First-principles data

## hexagonal Sr7H12Cl2 [P-6], Na atom occupying a Sr lattice site (3-fold site), sublattice concentration 1/14
DFT-PBEsol results
ΔE_sub: 3.5 eV

## Sc3As2Te [I4/mmm], neutral As vacancy, 30-atom cell
DFT (LDA) results
electronic density of states near the Fermi level (within about 0.4 eV): 0.460 states/eV per atom

## hexagonal MgO [P63mc]
revTPSS results
remark: doubtful: it includes the strain energy of another functional's geometry
enthalpy of formation: -2.6 eV/atom
lab value: MgO (Fm-3m): formation enthalpy = -602 kJ/mol, or -3.12 eV/atom (298 K)

## tetragonal Hg2SiTe4(101) surface [I-42m], 5.6 Å thick
HISS results
ionization potential: 6.0 eV

## TaPt [Pmma], (001) surface, 9.9 Å film
DFT-HSE06 results
remark: doubtful: it includes the strain energy of another functional's geometry
surface energy γ: 2.5 J/m^2

## hexagonal Co6TiP4 [P-6m2], S atom occupying a P lattice site (6-fold site), sublattice concentration 1/12
vdW-DF2 results
remark: doubtful: it includes the strain energy of another functional's geometry
ΔE_sub: 0.6 eV

## hexagonal ZnCu6Pd [P-6m2]
DFT-r2SCAN results
lattice parameter along the a axis: 5.162 Å
unit-cell parameter c: 4.221 Å

## tetragonal SnAl2Se [I-42d]
DFT-PBEsol results
volume per atom: 27 Å3/atom

## tetragonal InZr2Mg [P4/mmm]
DFT-PBEsol results
electronic density of states near the Fermi level (within about 0.4 eV): 0.822 states/eV per atom

## Ti2NbCN2 [I4mm], (110) surface, 6.4 Å film
WC results
remark: doubtful
electronic density of states near the Fermi level (within about 0.2 eV): 0.394 states/eV per atom

## HfMnIr2 [Pmmm]
PBEsol+DMFT results
max. long-lived d moment (PM state): 3.722 μ_B
largest instantaneous d-electron local moment: 3.861 μ_B

## wurtzite AlAs(11-20) surface [P63mc], 18.0 Å thick
DFT (LDA) results
theoretical minimum direct band gap: 1.543 eV
lab value: bulk AlAs (F-43m): smallest direct gap = 3.13 eV (Γ point)

## rhombohedral Sc8Si4Te3Se [R-3m]
DFT-PBEsol results
enthalpy of formation: -1.0 eV/atom

## monoclinic B6As5Sb [Pm], neutral missing B atom (site 5 of 6), 48-atom simulation cell
DFT (LDA) results
theoretical widest band gap in the vicinity of the Fermi level: 0.512 eV
theoretical highest occupied to lowest unoccupied eigenvalue gap: 0.000 eV

## orthorhombic Pt13Rh3 [Amm2], neutral missing Rh atom (next to 11 Pt and 1 Rh), 32-atom cell, Rh-rich growth conditions
vdW-DF results
remark: doubtful: it includes the strain energy of another functional's geometry
energy of formation: 0.2 eV

## Pb4SSe2Te [P2/m], neutral Se-on-S antisite, 32-atom cell, from the pure elements
DFT-r2SCAN results
energy of formation: -0.1 eV

## monoclinic Sn3K2Te5(100) surface [C2/m], 13.6 Å thick
PBEsol+D3(BJ) results
ionization potential: 3.6 eV

## C15 Ni2Sc, Zn atom occupying a Ni lattice site, with 6.25% zinc
DFT-r2SCAN results
lattice parameter along the a axis: 6.877 Å
mean dopant–neighbour distance over the 6 closest atoms: 2.436 Å
relative change in volume per atom: 1.264 %

## monoclinic Cu2Rb3CsP2 [Pm], Ba atom occupying a Cs lattice site, sublattice concentration 1/4
DFT-r2SCAN results
remark: doubtful
ΔE_sub: 0.2 eV

## tetragonal Pd4Ru3FeSc8 [I4/mmm]
SevenNet-0 (machine-learned potential) results
enthalpy of formation: -0.8 eV/atom

## Co3Fe2, (0001) surface slab, thickness ≈ 10 Å, indexed as {111} in the underlying cubic cell, Ru substituted for the outermost Fe
DFT-HSE06 results
theoretical E_gap: 0.0 eV

## cubic CrCs2F6(110) surface [Fm-3m], 12.6 Å thick
DFT-HSE06 results
ionization potential: 8.5 eV

## orthorhombic RbC [Pnma], neutral H in an interstitial position, 32-atom simulation cell
vdW-DF-C09 results
theoretical widest band gap in the vicinity of the Fermi level: 2.308 eV
theoretical highest occupied to lowest unoccupied eigenvalue gap: 0.588 eV

## trigonal InBP2(11-20) surface [P3m1], 5.4 Å thick
DFT-PBEsol results
electron affinity (EA): 4.8 eV